{"compound": "titanium boride Ti3B4", "space_group": "No. 71", "system": "Br substitutional on B (3-fold site), 5% Br doping", "method": "OFR2", "density of states within about 0.4 eV of the Fermi level [states/eV per atom]": 0.317}